Simulation summary

Compound, System, Theory, Remark, Result
Cu(111) (clean surface), "reaction Hf(NMe2)4 → C8H23HfN4* + H* (by C-H scission; Hf(NMe2)4 = tetrakis(dimethylamido)hafnium) at a full inhibitor layer of diethyl sulfide (bound by Et2S → C4H9S* + ½ H2; 2.7 per nm²), less one molecule per cell,, 1.48 nm² surface unit cell, gas-phase pressure of 10 Pa", transition-state theory on optB88-vdW//r²SCAN+rVV10, not checked against measurements; with estimated vibrations, Arrhenius activation energy of the surface reaction starting from the adsorbed state at 250 °C 1.18 eV; log10[k(250 °C)/s⁻¹] for the adsorbed precursor state reacting -1.5; log10 of the backward rate constant (s⁻¹) at 250 °C 8.1; log10 of the reactive uptake coefficient at 250 °C -10.2
amorphous SiO2 surface bearing 4.1 OH groups per nm², "reaction O-H* + HfCp(NMe2)3 → O-Hf(C5H5)(NMe2)2* + HNMe2 (HfCp(NMe2)3 = (cyclopentadienyl)tris(dimethylamido)hafnium) at a full inhibitor layer of pivalic acid (bound by tBuCOOH + OH* → C5H9O2* + H2O; 2.8 per nm²), 1.45 nm² surface unit cell, gas-phase pressure of 10 Pa", transition-state theory on ωB97M-V//r²SCAN+rVV10, not checked against measurements; a spectator ligand has slipped on or left its metal; one patch of a glass that a learned potential made; the slab has a lower form; with estimated vibrations, Arrhenius activation energy of the surface reaction starting from the adsorbed state at 250 °C 1.40 eV; log10[k(250 °C)/s⁻¹] for the adsorbed precursor state reacting -4.4; log10 of the backward rate constant (s⁻¹) at 250 °C 7.9; log10 of the reactive uptake coefficient at 250 °C -14.3
amorphous Ta2O5 with 4.7 OH per nm², "reaction [C2H5O]* + Ru(tmm)(CO)3 → [C2H5O]Ru(tmm)(CO)2* + CO (Ru(tmm)(CO)3 = tricarbonyl(trimethylenemethane)ruthenium) at a full inhibitor layer of ethanol (bound by EtOH + OH* → C2H5O* + H2O; 4.7 per nm²), 1.27 nm² cell, gas at 10 Pa", transition-state theory on rev-vdW-DF2//r²SCAN+rVV10, "not checked against measurements; from a constrained structure, not a true saddle; one patch of a glass that a learned potential made; the slab has a lower form; the true top may be higher; with estimated vibrations", Arrhenius activation energy of the surface reaction starting from the adsorbed state at 250 °C 2.17 eV; log10[k(250 °C)/s⁻¹] for the adsorbed precursor state reacting -8.1; log10 of the reactive uptake coefficient at 250 °C -22.8
bare Co(0001), "reaction Ru(tmm)(CO)3 → C7H5O3Ru* + H* (by C-H scission; Ru(tmm)(CO)3 = tricarbonyl(trimethylenemethane)ruthenium) at a full inhibitor layer of (dimethylamino)trimethylsilane (bound by SiMe3(NMe2) → SiC5H14N* + ½ H2; 2.0 per nm²), less one molecule per cell,, 1.47 nm² cell, gas at 10 Pa", transition-state theory on optB88-vdW//r²SCAN+rVV10, not checked against measurements; an unconfirmed saddle; with estimated vibrations, Arrhenius activation energy of the surface reaction starting from the adsorbed state at 250 °C 0.62 eV; log10[k(250 °C)/s⁻¹] for the adsorbed precursor state reacting 6.9; log10 of the reactive uptake coefficient at 250 °C 0.0
amorphous Si3N4 with 4.3 NH2 and 4.3 NH per nm², "reaction [CHO2]* + Ru(tmm)(CO)3 → [CHO2]Ru(tmm)(CO)2* + CO (Ru(tmm)(CO)3 = tricarbonyl(trimethylenemethane)ruthenium) at a full inhibitor layer of HCOOH (bound by HCOOH + NH2* → CHO2* + NH3; 4.3 per nm²), less one molecule per cell,, 1.16 nm² cell, gas at 10 Pa", transition-state theory on rev-vdW-DF2//r²SCAN+rVV10, not checked against measurements; its edge-sharing tetrahedra may be unusually reactive; one patch of a glass that a learned potential made; the slab has a lower form; with estimated vibrations, Arrhenius activation energy of the surface reaction starting from the adsorbed state at 250 °C 1.59 eV; log10[k(250 °C)/s⁻¹] for the adsorbed precursor state reacting -1.9; log10 of the backward rate constant (s⁻¹) at 250 °C 7.7; log10 of the reactive uptake coefficient at 250 °C -15.4
H-passivated Si(100)-2×1 with each dimer atom bonded to one H, "reaction [C4H9O3P]H* + Hf(NMe2)4 → [C4H9O3P]Hf(NMe2)3* + HNMe2 (Hf(NMe2)4 = tetrakis(dimethylamido)hafnium) at a full inhibitor layer of butylphosphonic acid (bound by BuPO3H2 + H* → PC4H10O3* + H2; 5.1 per nm²), less one molecule per cell,, 1.18 nm² surface unit cell, gas-phase pressure of 10 Pa", transition-state theory on rev-vdW-DF2//r²SCAN+rVV10, not checked against measurements; with estimated vibrations, Arrhenius activation energy of the surface reaction starting from the adsorbed state at 250 °C 1.50 eV; log10[k(250 °C)/s⁻¹] for the adsorbed precursor state reacting -5.3; log10 of the backward rate constant (s⁻¹) at 250 °C 7.2; log10 of the reactive uptake coefficient at 250 °C -19.6
"amorphous Si2N2O surface terminated with 1.7 NH2, 3.4 OH and 3.4 NH groups per nm²", "reaction O-H* + SiH3Me → O-SiH2Me* + H2 (SiH3Me = methylsilane), 1.18 nm² surface unit cell, gas-phase pressure of 10 Pa", transition-state theory on r²SCAN+rVV10, this method missed its lab check on sticking probabilities; its edge-sharing tetrahedra may be unusually reactive; one patch of a glass that a learned potential made; the slab has a lower form, Arrhenius activation energy of the surface reaction starting from the adsorbed state at 250 °C 1.25 eV; log10 of the pre-exponential factor for the reaction from the adsorbed state in s⁻¹ at 250 °C 11.4; log10[k(250 °C)/s⁻¹] for the adsorbed precursor state reacting -0.7; log10 of the backward rate constant (s⁻¹) at 250 °C -7.6; log10 of the reactive uptake coefficient at 250 °C -13.0
bare TiN(100) slab, "reaction Ru(chd)(CO)3 → Ru(chd)(CO)2* + CO* (Ru(chd)(CO)3 = tricarbonyl(1,3-cyclohexadiene)ruthenium) at a full inhibitor layer of pyridine (bound by pyridine → C5H4N* + ½ H2; 4.5 per nm²), less one molecule per cell,, 1.78 nm² surface unit cell, gas-phase pressure of 10 Pa", transition-state theory on rev-vdW-DF2//r²SCAN+rVV10, not checked against measurements; with estimated vibrations, "Arrhenius activation energy of the surface reaction starting from the adsorbed state at 250 °C 1.58 eV; log10[k(250 °C)/s⁻¹] for the adsorbed precursor state reacting -3.9; log10 of the backward rate constant (s⁻¹) at 250 °C 2.8; log10 of the forward rate per site in s⁻¹ at 250 °C, ignoring the reverse reaction -15.7"